DFT results

the reaction Al(N(CH3)2)* + H* → Al* + HN(CH3)2* on Al-terminated γ-TiAl(110) by rev-vdW-DF2 → r(Al···N) of the scissile bond in the transition structure 3.05 angstrom, TS N···H distance (bond formation) 1.58 angstrom, ν‡ (magnitude of the imaginary frequency, fixed slab) 1084 cm^-1, net QTAIM charge on the adsorbate in the transition state -0.61 e, ZPE correction to the forward barrier -0.08 eV
reaction Al(N(CH3)2)2Cl* → Al(N(CH3)2)Cl* + N(CH3)2* on Al-terminated θ-CuAl2(001) by rev-vdW-DF2 → r(Al···N) of the scissile bond in the transition structure 3.52 angstrom, ν‡ (magnitude of the imaginary frequency, fixed slab) 35 cm^-1, net QTAIM charge on the adsorbate in the transition state -0.82 e, ZPE correction to the forward barrier -0.07 eV
reaction Al(Me-amd)* → Al* + Me-amd* on Al-terminated RuAl(100), Me-amd: N,N'-dimethylacetamidinate by rev-vdW-DF2 → r(Al···N) of the scissile bond in the transition structure 2.52 angstrom, ν‡ (magnitude of the imaginary frequency, fixed slab) 64 cm^-1, net QTAIM charge on the adsorbate in the transition state -0.99 e, ZPE correction to the forward barrier 0.03 eV